{"formula": "a free-standing (101) film of 8 cation layers cut from tetragonal (P42/nmc) HfO2", "case": "indexed on a 3.6 × 3.6 × 5.2 Å cell, in-plane lattice relaxed, with areas as cut, bare", "xc": "LDA on r2SCAN+rVV10 geometries", "remark": "not checked against measurements; the film left that phase as it relaxed, and what it became depends on the search", "slab energy in excess of the bulk crystal divided by the total area of both surfaces [J/m²]": 0.955, "energy with respect to the bulk monoclinic (P21/c) phase [meV per cation]": 281.1, "absolute value of the vacuum-level discontinuity across the film [eV]": 0.00}
{"formula": "freestanding (011)-oriented ZrO2 thin film 8 cation layers thick, cut from the ferroelectric orthorhombic Pca2_1 phase", "case": "polar axis along c, 1 HF adsorbed on each surface per 38 Å² cell", "xc": "PBEsol on r2SCAN+rVV10 geometries", "remark": "not checked against measurements; includes the effect of the field from its faces' net charge; it may have no barrier to the lower form; only metastable", "slab energy in excess of the bulk crystal and free HF at 0 K, divided by the total area of both surfaces [J/m²]": 0.595, "ΔE vs. bulk m-phase (P21/c) and free HF at 0 K [meV per cation]": 227.9}